Calculated properties

| compound | symmetry | method | result |
|---|---|---|---|
| ordered Hg0.5Cd0.5Te | No. 115 | r2SCAN | square root of the 1D mean-square displacement of Cd at 0 K 5.0 pm; square root of the 1D mean-square displacement of Cd at room temperature 16.4 pm; square root of the 1D mean-square displacement of Te at 0 K 4.3 pm; square root of the 1D mean-square displacement of Te at room temperature 14.3 pm; square root of the 1D mean-square displacement of Hg at 0 K 4.9 pm; square root of the 1D mean-square displacement of Hg at room temperature 19.5 pm |
| CsErCdTe3 | No. 63 | r2SCAN | square root of the 1D mean-square displacement of Cd at 0 K 4.6 pm; square root of the 1D mean-square displacement of Cd at room temperature 13.5 pm; square root of the 1D mean-square displacement of Te at 0 K 4.1 pm; square root of the 1D mean-square displacement of Te at room temperature 12.0 pm; square root of the 1D mean-square displacement of Cs at 0 K 5.1 pm; square root of the 1D mean-square displacement of Cs at room temperature 16.2 pm |
| Ca3Al2O6 | No. 139 | r2SCAN | square root of the 1D mean-square displacement of O at 0 K 5.7 pm; square root of the 1D mean-square displacement of O at room temperature 8.4 pm; square root of the 1D mean-square displacement of Al at 0 K 4.1 pm; square root of the 1D mean-square displacement of Al at room temperature 6.0 pm; square root of the 1D mean-square displacement of Ca at 0 K 4.7 pm; square root of the 1D mean-square displacement of Ca at room temperature 7.7 pm |
| Sr2ZnSbN | No. 11 | r2SCAN | square root of the 1D mean-square displacement of Sb at 0 K 3.9 pm; square root of the 1D mean-square displacement of Sb at room temperature 9.2 pm |
| LiGe2N3 | No. 36 | r2SCAN | square root of the 1D mean-square displacement of Li at 0 K 7.9 pm; square root of the 1D mean-square displacement of Li at room temperature 9.8 pm; square root of the 1D mean-square displacement of N at 0 K 5.1 pm; square root of the 1D mean-square displacement of N at room temperature 6.7 pm; square root of the 1D mean-square displacement of Ge at 0 K 3.3 pm; square root of the 1D mean-square displacement of Ge at room temperature 5.5 pm |
| Ba2MgB2S6 | No. 12 | r2SCAN | square root of the 1D mean-square displacement of B at 0 K 6.1 pm; square root of the 1D mean-square displacement of B at room temperature 9.9 pm; square root of the 1D mean-square displacement of Mg at 0 K 6.8 pm; square root of the 1D mean-square displacement of Mg at room temperature 13.5 pm; square root of the 1D mean-square displacement of S at 0 K 5.7 pm; square root of the 1D mean-square displacement of S at room temperature 11.5 pm |
| NaYP2S6 | No. 2 | r2SCAN | square root of the 1D mean-square displacement of Na at 0 K 8.9 pm; square root of the 1D mean-square displacement of Na at room temperature 20.9 pm; square root of the 1D mean-square displacement of P at 0 K 4.8 pm; square root of the 1D mean-square displacement of P at room temperature 10.2 pm; square root of the 1D mean-square displacement of S at 0 K 5.7 pm; square root of the 1D mean-square displacement of S at room temperature 12.1 pm |
| wurtzite BeO | - | r2SCAN | square root of the 1D mean-square displacement of Be at 0 K 5.6 pm; square root of the 1D mean-square displacement of Be at room temperature 6.3 pm; square root of the 1D mean-square displacement of O at 0 K 4.6 pm; square root of the 1D mean-square displacement of O at room temperature 5.5 pm |
| ordered Mg0.25Cd0.75Te | No. 215 | r2SCAN | square root of the 1D mean-square displacement of Mg at 0 K 6.3 pm; square root of the 1D mean-square displacement of Mg at room temperature 14.1 pm; square root of the 1D mean-square displacement of Cd at 0 K 4.8 pm; square root of the 1D mean-square displacement of Cd at room temperature 14.9 pm; square root of the 1D mean-square displacement of Te at 0 K 4.3 pm; square root of the 1D mean-square displacement of Te at room temperature 12.8 pm |
| Al2CO | No. 166 | r2SCAN | square root of the 1D mean-square displacement of C at 0 K 5.0 pm; square root of the 1D mean-square displacement of C at room temperature 6.0 pm; square root of the 1D mean-square displacement of O at 0 K 5.2 pm; square root of the 1D mean-square displacement of O at room temperature 6.6 pm; square root of the 1D mean-square displacement of Al at 0 K 4.4 pm; square root of the 1D mean-square displacement of Al at room temperature 6.0 pm |
| Sc4C3 | No. 220 | r2SCAN | square root of the 1D mean-square displacement of C at 0 K 6.1 pm; square root of the 1D mean-square displacement of C at room temperature 8.3 pm; square root of the 1D mean-square displacement of Sc at 0 K 4.1 pm; square root of the 1D mean-square displacement of Sc at room temperature 6.6 pm |
| Cu2ZnSnS4 | I-4 | r2SCAN | square root of the 1D mean-square displacement of S at 0 K 5.0 pm; square root of the 1D mean-square displacement of S at room temperature 9.3 pm; square root of the 1D mean-square displacement of Cu at 0 K 5.3 pm; square root of the 1D mean-square displacement of Cu at room temperature 12.4 pm; square root of the 1D mean-square displacement of Zn at 0 K 4.8 pm; square root of the 1D mean-square displacement of Zn at room temperature 10.6 pm |